{"compound": "Si0.5Ge0.5(100)-(2×1), with one Cl on each dimer atom", "system": "etch step (*Si)SiCl3 → *SiCl + SiCl2(g) (SiCl2 leaving; once the site has reacted with 2 HCl), at the Si that starts bonded to Cl at 2.04, Cl at 2.04, Cl at 2.04 and Si at 2.38 Å, whose 2.04 Å bond breaks, whose 2.38 Å bond breaks, 1.22 nm² cell", "method": "r2SCAN+rVV10", "remark": "includes the strain of a crowded layer; one random arrangement of the alloy", "Si-Cl distance at the transition state (a bond that the reaction forms) [Å]": 2.12, "scissile Si–Cl bond length in the transition structure [Å]": 2.97, "scissile Si–Si bond length in the transition-state geometry [Å]": 3.00}
{"compound": "amorphous SiO2 with a free OH density of 1.4 nm⁻²", "system": "etch step (*O)2SiF2 + Cl2(g) → (*O)SiClF2 + *OCl (Cl2 breaking the Si-O back bond; once the site has reacted with 1 HF), attack on the 1.61 Å bond of the Si with pre-reaction bonds to F (1.58, 1.58 Å) and O (1.59, 1.61 Å), in a cell of 1.45 nm²", "method": "r2SCAN+rVV10", "remark": "one patch of a glass that a learned potential made; one site of one small amorphous model; other bonds change too; the surface is metastable, as it has a lower form", "Si-Cl distance at the transition state (a bond that the reaction forms) [Å]": 3.31, "O-Cl distance at the transition state (a bond that the reaction forms) [Å]": 2.08, "scissile Cl–Cl bond length in the transition-state geometry [Å]": 2.16, "scissile Si–O bond length in the transition structure [Å]": 2.50}
{"compound": "amorphous Si3N4 with surface concentrations [F] = 4.3 nm⁻² and [NH] = 4.3 nm⁻²", "system": "etch step (*N)3SiF + Cl(g) → (*N)2SiClF + *N• (Cl• breaking the Si-N back bond, from the Si side), initial-state d(Si–F) = 1.58 Å, d(Si–N) = 1.73, 1.77, 1.80 Å, broken bond 1.80 Å, 1.16 nm² surface cell", "method": "r2SCAN+rVV10", "remark": "one patch of a glass that a learned potential made; one site of one small amorphous model; the surface is metastable, as it has a lower form", "Si-Cl distance at the transition state (a bond that the reaction forms) [Å]": 2.29, "scissile Si–N bond length in the transition structure [Å]": 2.02}